product complex of the gas-phase reaction Si(CH3)2(N(CH3)2)2 + Si(CH3)(OSiH3)3 → Si(CH3)3(N(CH3)2) + Si(OSiH3)3(N(CH3)2), singlet; second reactant: a molecular model of a methyl; surface modeled: a low-k organosilicate by ωB97X-D3(BJ) => r(Si–N) for the bond made in the reaction 1.69 Å, Mayer bond order of the Si–N bond formed in the reaction 1.25
the first transition state in the aqueous cleavage of the Si-N bond of Si(NHSiH3)3-NH2 (a cluster model of silicon nitride) by acid hydrolysis with H3O⁺, 3 further explicit waters, etchant at 1 mol/L, associative path; at this point: Si-O forms by B3LYP-D4/C-PCM => silicon–nitrogen separation along the bond to the leaving group 1.925 Å, modulus of the imaginary frequency ωi 76 cm^-1, length of the partially formed Si-O bond 2.232 Å, ∠(incoming group···central atom–leaving group) 177 degrees
vapor-phase conversion of SiCl(CH₃)₃ and SiH₃N(CH₃)₂ into SiCl(CH₃)₂(N(CH₃)₂) and SiH₃CH₃ via exchange of ligands by ωB97X-D3(BJ) => Si-N distance (new bond, first product) 1.71 Å, MBO of the newly formed Si–N bond in product 1 1.16, Hirshfeld charge q(Si) in the first product 0.40 e, new Si–C bond length in the second product 1.87 Å, Mayer bond order of the new Si-C bond in the second product 1.10, partial atomic charge of silicon in the second product (Hirshfeld method) 0.31 e
second intermediate formed during Si–N scission of the Si3N4 model cluster Si(NH₂)(OH)₂-NH₂ by OH⁻ in water, 3 further explicit waters, etchant at 1 mol/L, associative path; at this point: adduct by B3LYP-D4/C-PCM => silicon–nitrogen separation along the bond to the leaving group 1.725 Å
second transition state in the aqueous cleavage of the Si-N bond of Si(OSiH3)(NH2)2-NHSiH3 (a cluster model of silicon oxynitride) by acid hydrolysis with H3O⁺, 3 further explicit waters, etchant at 1 mol/L, associative path; at this point: H transfer by B3LYP-D4/C-PCM => silicon–nitrogen separation along the bond to the leaving group 1.728 Å, modulus of the imaginary frequency ωi 533 cm^-1
transition state 1 of the aqueous Si(NH₂)₃-NH₂ + H₂SO₄ reaction (Si-N cleavage, silicon nitride cluster model), 3 further explicit waters, etchant at 1 mol/L, its parts already together, associative path; at this point: Si-O forms by B3LYP-D4/C-PCM => silicon–nitrogen separation along the bond to the leaving group 1.834 Å, modulus of the imaginary frequency ωi 106 cm^-1, length of the partially formed Si-O bond 2.239 Å, ∠(incoming group···central atom–leaving group) 78 degrees
third transition structure along the aqueous pathway for NH₃-facilitated Si–N scission by water in silicon nitride modeled as a Si(NH₂)₂F-NHSiH₃ cluster, 3 further explicit waters, etchant at 1 mol/L, associative path; at this point: H transfer by B3LYP-D4/C-PCM => silicon–nitrogen separation along the bond to the leaving group 1.743 Å, modulus of the imaginary frequency ωi 532 cm^-1
first transition state for cleavage of the Si-N bond in the silicon nitride cluster model Si(NH₂)₃-NHSiH₃ by aqueous NH₂O⁻, 3 further explicit waters, etchant at 1 mol/L, associative path; at this point: Si-O forms by B3LYP-D4/C-PCM => silicon–nitrogen separation along the bond to the leaving group 1.740 Å, modulus of the imaginary frequency ωi 72 cm^-1, length of the partially formed Si-O bond 2.599 Å, ∠(incoming group···central atom–leaving group) 76 degrees